formula; symmetry; system; method; remark; result
N-substituted ZnTe (F-43m, 1.56% N occupancy on the Te site, 2.8×10²⁰ cm⁻³); -; periodically arranged neutral dopants, cell fixed to the undoped r2SCAN+rVV10 one; r2SCAN; not checked against measurements; "mean linear lattice strain if the cell were freed -0.429 %; linear lattice strain per dopant density -15.42 Å³; computed change in the band gap from the dopants' lattice strain alone 0.066 eV"
gas-phase dissociative electron attachment e⁻ + La(iPr-fmd)3 → La(iPr-fmd)2⁻ + iPr-fmd; -; iPr-fmd: N,N'-diisopropylformamidinato; PBE0-D3(BJ)//ωB97X-D3(BJ); not checked against measurements; thermochemical threshold energy at 0 K 4.79 eV
monoclinic (P21/c) Hf0.5Zr0.5O2 with Al on 12.5% of the cation sites and Mo on 6.25% of the cation sites; -; stress-free, one quasi-random Hf13Zr13Al4Mo2O64 cell; r2SCAN+rVV10; -; "effective coordination number of Al 4.9; mean bond length of Al 1.898 Å; effective coordination number of Hf 6.4; mean bond length of Hf 2.115 Å; effective coordination number of Zr 6.4; mean bond length of Zr 2.121 Å"
amorphous oxide of Ga and Zn in the atomic ratio 5:1; -; "Ga atom (with a share of the trapped electrons; neighbours O at 1.88, 1.94 and 2.08 Å; nearest metal Ga at 2.38 Å; 4.11 Å from the defect) at interstitial H (charge -1; as a hydroxyl; nearest metals Ga at 2.4 Å, Ga at 2.5 Å, Ga at 2.9 Å, Ga at 3.0 Å and Ga at 3.2 Å)"; r2SCAN ΔSCF; "not checked against measurements; a learned potential made the glass; metals trap two of the electrons; includes a lasting rearrangement of the glass; without the cell's charged background, about 0.2 eV higher per unit of positive charge"; core-level Ga 2p binding-energy shift (relative to its element's mean in the defect-free film) -0.48 eV
HfO2; P42/nmc; Ir on Hf's site; r2SCAN; "the spin is unsure; this charge state isn't settled"; "local moment on the Ir atom (charge +7, in its PAW sphere) 0.93 μB; local moment on the Ir atom (charge +6, in its PAW sphere) 1.53 μB; local moment on the Ir atom (charge +2, in its PAW sphere) 1.60 μB; local moment on the Ir atom (charge +1, in its PAW sphere) 1.22 μB; local moment on the Ir atom (charge 0, in its PAW sphere) 0.72 μB"
reactant complex (RC) of the protolysis AlH(CH3)2(g) + CH3SH(g) → Al(CH3S)(CH3)2(g) + H2(g); -; singlet state; PBE0-D3(BJ)//ωB97X-D3(BJ); not checked against measurements; enthalpy at 298 K relative to the separated reactants -66.8 kJ/mol
amorphous phase of In-Ga-Zn-O with 3:1:1 cation stoichiometry; -; "Zn atom (bonded to 5 O; to 3 O without the defect; 2.44 Å from the defect) at interstitial H (charge -1; as a hydroxyl; nearest metals Zn at 2.4 Å, Zn at 2.7 Å, In at 2.7 Å, In at 2.9 Å and In at 2.9 Å)"; HSE06 on r2SCAN geometries; "such values missed their lab check; a learned potential made the glass; metals trap two of the electrons, and in HSE06 such forms are almost never as stable as charge +1; includes a lasting rearrangement of the glass"; quadrupole coupling C_Q of ⁶⁷Zn -18.3 MHz
MgCp2 adsorbed on fluorinated rutile SnO2(110), with 4.7 terminal F and 4.7 bridging F per nm²; -; coverage 0.78 per nm², reacted: its Mg on 2 F and 1 O, rearranged, and in the adsorbate 6 Mg-C bonds opened and 1 C-C bond formed; r2SCAN+rVV10; "not checked against measurements; electrons probably enter the slab's conduction band, so it's sensitive to the cell and method; depends on the slab's thickness; other products may be lower"; reactive adsorption energy from the gas (negative if exothermic) -2.72 eV
Fe_Ga near the a-Al2O3/a-InGa3Zn2O8 interface; -; distance to interface 1 = 0.4 Å, in a-InGa3Zn2O8, O coordination number 4; TASK; "one site in one model; includes a wider rearrangement of the stack; not converged with the cell's size; an unsure charge correction"; "effective correlation energy U (charge +2) 0.19 eV; effective correlation energy U (charge +1) 0.07 eV; effective correlation energy U (charge 0) 2.74 eV"
anatase titania; -; N_O center, total magnetization (μB): 0 for q = +1, 1 for q = 0, metastable minimum for q = +1; HSE06; "one charge is never the lowest (negative U); a lower electronic state was found; the host also self-traps holes; such energies were too low in their lab check"; vertical photoionization energy (hole release from charge +1) 1.63 eV
titanium monosilicide; Pnma; Rh solute, chemical potentials bounded by the elemental phases or spontaneous vacancy formation, competing compounds not considered; r2SCAN; this method missed its lab check; "equilibrium activation energy of diffusion by Ti vacancies, from its most stable site (Ti-rich) 8.29 eV; equilibrium activation energy of diffusion by Ti vacancies, from its most stable site (Si-rich) 4.60 eV"
wurtzite aluminum nitride; P6_3mc; N_i-Y_Al complex, q = +2, point group C1; PBEsol at r2SCAN's lattice; -; bond length N-N (at the defect) 1.213 Å